{"formula": "clean (100) surface of TiN", "case": "Mo(CO)6 adsorbed on a full inhibitor layer of diethyl sulfide (bound by Et2S → C2H5S* + C2H5*; 2.2 per nm²), in-plane cell area 1.78 nm²", "xc": "r²SCAN+rVV10", "remark": "not checked against measurements", "molecular ΔE_ads (negative for binding) [eV]": -0.93}
{"formula": "a-HfO2 slab with 6.7 surface OH per nm²", "case": "tetraisopropoxohafnium adsorbed on a full inhibitor layer of acetic acid (bound by AcOH + OH* → C2H3O2* + H2O; 6.7 per nm²), in-plane cell area 1.19 nm²", "xc": "rev-vdW-DF2//r²SCAN+rVV10", "remark": "not checked against measurements; crowded by its periodic images; one patch of a glass that a learned potential made", "molecular ΔE_ads (negative for binding) [eV]": -0.94}
{"formula": "clean Cu(111) surface", "case": "HfCl4 adsorbed on a full inhibitor layer of 1,3-diisopropylimidazol-2-ylidene (bound by IiPr → IiPr*; 1.3 per nm²), less one molecule per cell,, in-plane cell area 1.48 nm²", "xc": "rev-vdW-DF2//r²SCAN+rVV10", "remark": "not checked against measurements", "molecular ΔE_ads (negative for binding) [eV]": -1.11}
{"formula": "Ru(0001)-(2×2)-O (0.25 ML, hcp sites)", "case": "MoO2Cl2 adsorbed on a full inhibitor layer of butanethiol (bound by BuSH → C4H9S* + ½ H2; 5.7 per nm²), less one molecule per cell,, in-plane cell area 1.76 nm²", "xc": "optB88-vdW//r²SCAN+rVV10", "remark": "not checked against measurements; it binds more strongly between the inhibitors; the reference layer relaxed to a lower form", "molecular ΔE_ads (negative for binding) [eV]": -0.65}